First-principles data

compound; symmetry; case; theory; remark; result
orthorhombic Nd3Ni2O8Sr; #38; -; r2SCAN+U; without LO-TO splitting; top optical phonon 721 cm-1
CuInS4Sn thiospinel; #74; (001) surface; r2SCAN+rVV10; -; surface energy 0.56 J/m2
triclinic AuO3Se; #2; -; r2SCAN with independent particles and HSE06's gap; -; "spread of the onset of absorption between polarisations 0.14 eV; electronic permittivity by independent particles 4.56; limiting solar efficiency of a film 500 nm thick 6.5 %; absorption coefficient at 589 nm 0.00 per μm"
BaZr6O13; P-1; -; HSE06, on the structure from r2SCANh, of the electrons alone, at long wavelengths; -; "refractive index in HSE06 2.002; birefringence in HSE06 0.066"